Calculated properties

According to MACE-MPA-0+D3(BJ) (machine-learned potential), BiZnCaBaAs (Cmc21) has a formation enthalpy of -0.8 eV/atom.

At the DFT (PBEsol) level, GaSc2N3 (Immm) shows an average volume per atom of 11 Å³/atom.